{"compound": "In3Sb3SeS2Te6", "system": "sheet", "method": "r²SCAN+D4", "remark": "doubtful: it includes the strain energy of another functional's geometry", "energy of mixing from InSbSeTe2 and InSbSTe2 as such sheets [meV/atom]": -0.680}